Y₂Ir₂Li [Immm, orthorhombic] was studied in hybrid DFT (HSE06), where its density of states within about 0.2 eV of the Fermi energy equals 0.314 states/eV per atom. Within HISS, CdScSe₂ [P4/mmm, tetragonal] is found to have a density of states within about 0.2 eV of the Fermi energy of 0.357 states/eV per atom and a Fermi velocity averaged over the Fermi surface of 7.161 10⁵ m/s. SrCaPd₂Zn [Imm2, orthorhombic] was studied in MS-PBEl, where its density of states within about 0.2 eV of the Fermi energy equals 0.407 states/eV per atom. Within r2SCAN+D3(BJ)-ATM, RhPd₅ [P4/mmm, tetragonal] (-3% biaxial strain in the (100) plane, other dimensions held) is found to have a density of states within about 0.2 eV of the Fermi energy of 1.753 states/eV per atom, an E(ε) − E(0) of 41.28 meV/atom and a mean in-plane stress (negative in compression) of -16.50 GPa. Within DFT (PBEsol), YAl2 [P6/mmm] (+2% biaxial strain in the (0001) plane, other dimensions held) is found to have a density of states within about 0.2 eV of the Fermi energy of 0.418 states/eV per atom, a Fermi velocity averaged over the Fermi surface of 5.670 10⁵ m/s and a mean in-plane stress (negative in compression) of 3.866 GPa. Within r2SCAN-L, Cu₂SnS₃ (dicopper tin trisulfide) [Imm2, orthorhombic] (+1% biaxial strain in the (001) plane) is found to have a density of states within about 0.2 eV of the Fermi energy of 0.060 states/eV per atom. Within DFT-LDA, B2 VRu [Pm3̄m, cubic] (+3% uniaxial strain along [111]) is found to have a density of states within about 0.2 eV of the Fermi energy of 1.586 states/eV per atom, a Fermi velocity averaged over the Fermi surface of 3.060 10⁵ m/s, an E(ε) − E(0) of 9.409 meV/atom and a tension-positive uniaxial stress of 8.074 GPa. Within optB88-vdW, Au₂Ag₂In [C2/m, monoclinic] is found to have a density of states within about 0.2 eV of the Fermi energy of 0.281 states/eV per atom. Within revTPSS, SrZnCuGe2 [I-4m2] is found to have a density of states within about 0.2 eV of the Fermi energy of 0.228 states/eV per atom. Within OFR2, BaCu₄As₂ [Cmmm, orthorhombic] (at 15 GPa) is found to have a density of states within about 0.2 eV of the Fermi energy of 0.350 states/eV per atom. WMo₄ [C2/m, monoclinic] was studied in DFT (r2SCAN), where its density of states within about 0.2 eV of the Fermi energy equals 0.554 states/eV per atom. Within BLYP, SrMg₂SnSi [I4mm, tetragonal] (remark: doubtful) is found to have a density of states within about 0.2 eV of the Fermi energy of 0.319 states/eV per atom. Sn2InN [R3m] was studied in WC, where its density of states within about 0.2 eV of the Fermi energy equals 0.386 states/eV per atom and its Fermi velocity averaged over the Fermi surface equals 8.006 10⁵ m/s. Within r2SCAN+SOC, VNb4 [R-3m] (on the lattice of VMo4) is found to have a density of states within about 0.2 eV of the Fermi energy of 1.373 states/eV per atom. delta-Pd₂Al₃ was studied in TM, where its density of states within about 0.2 eV of the Fermi energy equals 0.239 states/eV per atom. TaTi₅C₃ [R3, rhombohedral] was studied in rSCAN, where its density of states within about 0.2 eV of the Fermi energy equals 0.885 states/eV per atom. CuAgHgSnSe₂Te₂ [C2, monoclinic] (+0.8% biaxial strain in the (010) plane) was studied in DFT (PBEsol), where its density of states within about 0.2 eV of the Fermi energy equals 0.103 states/eV per atom, its E(ε) − E(0) equals 0.523 meV/atom and its mean in-plane stress (negative in compression) equals 0.354 GPa. Within hybrid DFT (HSE06), TbOF [P4/nmm, tetragonal] is found to have a density of states within about 0.2 eV of the Fermi energy of 0.733 states/eV per atom, a spin polarisation in the vicinity of the Fermi level of -100 % and a largest single-site spin moment (m_max) of 5.925 Bohr magnetons. Cr₇Al₂ [P3̄m1, trigonal] was studied in DFT (PBEsol), where its density of states within about 0.2 eV of the Fermi energy equals 0.777 states/eV per atom, its shear modulus (VRH average) equals 102.4 GPa, its Young's modulus (Voigt–Reuss–Hill average) equals 266.9 GPa, its elastic stiffness constant C11 equals 366.4 GPa, its elastic stiffness constant C12 equals 174.7 GPa and its elastic stiffness constant C13 equals 134.8 GPa. Within rMS-RPBEl, Si₄GeC₃ [P4̄3m, cubic] (-0.8% biaxial strain in the (001) plane) is found to have a density of states within about 0.2 eV of the Fermi energy of 0.137 states/eV per atom, an E(ε) − E(0) of 1.534 meV/atom and a mean in-plane stress (negative in compression) of -2.373 GPa. PtAu₅ [Cmmm, orthorhombic] (-3.6% biaxial strain in the (100) plane) was studied in r2SCAN+SOC, where its density of states within about 0.2 eV of the Fermi energy equals 0.267 states/eV per atom, its E(ε) − E(0) equals 23.52 meV/atom and its mean in-plane stress (negative in compression) equals -7.129 GPa. Li₅Se [P6̄2m, hexagonal] (on the lattice of Ag5Se) was studied in MS2, where its density of states within about 0.2 eV of the Fermi energy equals 0.312 states/eV per atom. Sc₄Ir₂Cu [R3̄m, rhombohedral] was studied in DFT (r2SCAN), where its density of states within about 0.2 eV of the Fermi energy equals 0.613 states/eV per atom. Within hybrid DFT (HSE06), Mg2Sc2Pd [I4/mmm] is found to have a density of states within about 0.2 eV of the Fermi energy of 0.393 states/eV per atom. Within hybrid DFT (HSE06), Hf₂BC [Amm2, orthorhombic] is found to have a density of states within about 0.2 eV of the Fermi energy of 0.230 states/eV per atom, a Fermi velocity averaged over the Fermi surface of 6.820 10⁵ m/s, a shear modulus (VRH average) of 168.8 GPa, a Young's modulus (Voigt–Reuss–Hill average) of 402.1 GPa, a Hill-averaged Poisson ratio of 0.191 and a polycrystalline longitudinal sound velocity of 5.835 km/s. Within DFT-LDA, Zr₅Ru [Cmmm, orthorhombic] (on the lattice of Nb5Ru) is found to have a density of states within about 0.2 eV of the Fermi energy of 1.014 states/eV per atom. Within TPSS, YPt2Al3 [P6/mmm] is found to have a density of states within about 0.2 eV of the Fermi energy of 0.409 states/eV per atom. Within hybrid DFT (HSE06), antiperovskite Er₃InN is found to have a density of states within about 0.2 eV of the Fermi energy of 0.327 states/eV per atom, a spin polarisation in the vicinity of the Fermi level of -1.99 % and a largest single-site spin moment (m_max) of 3.010 Bohr magnetons. Within GAM, In (indium) [Cmcm, orthorhombic] (remark: doubtful: it relaxed to a cell whose proportions differ from the given one's by over 8%) is found to have a density of states within about 0.2 eV of the Fermi energy of 0.492 states/eV per atom, a Fermi velocity averaged over the Fermi surface of 13.91 10⁵ m/s and a total-energy difference E − E_I4/mmm of 1.75 meV/atom. MgScPtRh [F4̄3m, cubic] was studied in DFT-LDA (remark: doubtful: the average over energy may be far from the value at the Fermi level itself, and can even change the other way), where its density of states within about 0.2 eV of the Fermi energy equals 0.448 states/eV per atom. Within vdW-DF2, SrZrPt₂ [P4/mmm, tetragonal] is found to have a density of states within about 0.2 eV of the Fermi energy of 0.617 states/eV per atom and a Fermi velocity averaged over the Fermi surface of 4.142 10⁵ m/s. LuNi2Si2 [I4/mmm] (-1% uniaxial strain along [100]) was studied in DFT-LDA, where its density of states within about 0.2 eV of the Fermi energy equals 0.610 states/eV per atom.